Computed values

Au-Ag-Al compound Au$_{3}$Ag$_{7}$Al in P3, neutral $\mathrm{Vac_{Ag}}$ center (next to 9 Ag and 3 Au), 33-atom cell, from the pure elements / r2SCAN+D3(BJ)-ATM / defect formation energy: 0.7 eV
Fe-Pd-Cu compound FePd$_{2}$Cu in P4/mmm, neutral $\mathrm{O_{i}}$ center, 32-atom cell, from the pure elements / PBEsol / defect formation energy: 0.5 eV
GeSi$_{2}$ in Pmna, neutral $\mathrm{Ge_{i}}$ center, 24-atom cell, Si-rich / MACE-MPA-0 (machine-learned potential) / defect formation energy: 3.5 eV
Co-Pd compound CoPd$_{7}$ in Fm-3m, neutral $\mathrm{H_{i}}$ center, 32-atom cell, Pd-rich / PET-OMat-S (machine-learned potential) / defect formation energy: -0.1 eV
rhodium iridium germanide (Rh$_{3}$IrGe$_{4}$) in Pm, neutral $\mathrm{Ir_{i}}$ center, 32-atom cell, from the pure elements / PET-OMAD-S (machine-learned potential) / defect formation energy: 2.7 eV
tungsten titanium molybdenum sulfide (W$_{2}$TiMoS$_{8}$) in Pmm2, neutral $\mathrm{Vac_{S}}$ center (next to 2 Ti and 1 W), 24-atom cell, from the pure elements / PET-MAD-S 1.6 (machine-learned potential) (remark: doubtful: it includes the strain energy of another functional's geometry) / defect formation energy: 2.4 eV
Ba2CuTeO6 in I4/mmm, V_O^× (5-fold site), 30-atom supercell, elemental reference states / HSE06 (remark: doubtful: it includes the strain energy of another functional's geometry) / defect formation energy: 2.9 eV
W-Rh compound WRh$_{7}$ in Fm-3m, neutral $\mathrm{Vac_{Rh}}$ center (next to 12 Rh), 32-atom cell, Rh-rich / PET-OMAD-S (machine-learned potential) / defect formation energy: 1.8 eV
zircon-type scandium orthoarsenate in I4$_{1}$/amd, neutral $\mathrm{Vac_{O}}$ center, 36-atom cell, from the pure elements / r²SCAN / defect formation energy: 2.6 eV
rubidium sodium tantalum oxide (RbNaTa$_{2}$O$_{6}$) in P4/mmm, neutral $\mathrm{H_{i}}$ center, 30-atom cell, from the pure elements / LDA (remark: doubtful: it includes the strain energy of another functional's geometry) / defect formation energy: 0.4 eV
Sc$_{6}$Si$_{2}$Te$_{3}$Se in P-1, neutral $\mathrm{Sc_{Si}}$ center, 36-atom cell, from the pure elements / MACE-MPA-0 (machine-learned potential) (remark: doubtful: the cell, or its vacuum, may be too small for this result) / defect formation energy: 3.6 eV
Ag$_{2}$ZnSiTe$_{4}$ in I-42m, neutral $\mathrm{Vac_{Te}}$ center, 32-atom cell, from the pure elements / PET-OMat-S (machine-learned potential) / defect formation energy: 1.9 eV
Mg-Y-Au-Ga compound Mg$_{3}$Y$_{3}$Au$_{2}$Ga in P-62m, neutral $\mathrm{Ga_{i}}$ center, 27-atom cell, from the pure elements / rev-vdW-DF2 (remark: doubtful: it includes the strain energy of another functional's geometry) / defect formation energy: 1.2 eV
Mn3Fe3Ni in R3m, neutral Fe vacancy (next to 6 Fe, 5 Mn and 3 Ni), 28-atom cell, from the pure elements / HSE06 (remark: doubtful: it includes the strain energy of another functional's geometry) / defect formation energy: -1.4 eV
Ba3Cu3Si2 in R-3m, neutral Ba-on-Cu antisite, 32-atom cell, from the pure elements / PBEsol / defect formation energy: 1.9 eV
Ti-Mo-Co compound TiMo$_{6}$Co in C2/m, neutral $\mathrm{Co_{Mo}}$ center (next to 2 Co, 10 Mo and 2 Ti), 24-atom cell, from the pure elements / r2SCAN+rVV10 (remark: doubtful: it includes the strain energy of another functional's geometry) / defect formation energy: 0.4 eV
tin germanide (Sn$_{2}$Ge$_{3}$) in C2/m, neutral $\mathrm{Vac_{Ge}}$ center (site 3 of 3), 30-atom cell, Ge-rich / PBEsol / defect formation energy: 1.2 eV
yttrium rhodium platinum silicide (YRhPtSi$_{2}$) in P4/nmm, neutral $\mathrm{Vac_{Y}}$ center, 40-atom cell, from the pure elements / r2SCAN+SOC / defect formation energy: 4.4 eV
barium scandium iridium oxide (BaScIrO$_{6}$) in P312, neutral $\mathrm{Sc_{i}}$ center, 27-atom cell, from the pure elements / HSE06 (remark: doubtful: it includes the strain energy of another functional's geometry) / defect formation energy: -11.2 eV
Hg$_{4}$SeTe$_{3}$ in Pmn2$_{1}$, neutral $\mathrm{H_{i}}$ center, 32-atom cell, from the pure elements / r²SCAN (remark: doubtful: it includes the strain energy of another functional's geometry) / defect formation energy: 1.1 eV
AgSbO3 in C2/m, neutral Ag-on-Sb antisite, 30-atom cell, from the pure elements / r2SCAN+D4 / defect formation energy: 6.5 eV
Al$_{4}$PAsSb$_{2}$ in R3m, neutral $\mathrm{Vac_{Sb}}$ center (site 1 of 2), 32-atom cell, from the pure elements / LDA (remark: doubtful: it includes the strain energy of another functional's geometry) / defect formation energy: 3.4 eV
Mo3Co2N in P4132, neutral N vacancy, 24-atom cell, from the pure elements / r²SCAN / defect formation energy: 2.0 eV
magnesium iridium phosphide (MgIrP) in P31m, neutral $\mathrm{O_{i}}$ center, 27-atom cell, from the pure elements / r²SCAN / defect formation energy: 0.0 eV
Rh-In compound Rh$_{7}$In in Fm-3m, neutral $\mathrm{Vac_{In}}$ center, 32-atom cell, In-rich / BLYP (remark: doubtful: it includes the strain energy of another functional's geometry) / defect formation energy: 0.2 eV
lanthanum rhodium cobalt boride (La$_{2}$Rh$_{3}$Co$_{2}$B$_{4}$) in Fmmm, neutral $\mathrm{B_{Co}}$ center, 33-atom cell, from the pure elements / r2SCAN+rVV10 / defect formation energy: 1.6 eV
Mo3Cu4Al4 in Cm, neutral Cu vacancy (site 1 of 4), 33-atom cell, from the pure elements / r²SCAN / defect formation energy: 1.5 eV
hafnium zirconium oxide (HfZrO) in P3m1, neutral $\mathrm{Zr_{Hf}}$ center, 27-atom cell, from the pure elements / vdW-DF-cx (remark: doubtful: it includes the strain energy of another functional's geometry) / defect formation energy: -0.1 eV
Rb2PdF3Cl in Amm2, neutral Rb vacancy, 28-atom cell, from the pure elements / r²SCAN / defect formation energy: 5.0 eV
VCoPt14 in P4/mmm, neutral Co-on-Pt antisite (site 3 of 5), 32-atom cell, from the pure elements / r²SCAN (remark: doubtful) / defect formation energy: 0.1 eV
Ge$_{6}$STe$_{5}$ in P1, neutral $\mathrm{Li_{i}}$ center, 24-atom cell, from the pure elements / HSE06 (remark: doubtful: it includes the strain energy of another functional's geometry) / defect formation energy: -0.1 eV
europium aluminum germanide (EuAl$_{2}$Ge$_{2}$) in P-3m1, neutral $\mathrm{Al_{Eu}}$ center, 30-atom cell, from the pure elements / MACE-MPA-0 (machine-learned potential) / defect formation energy: 2.8 eV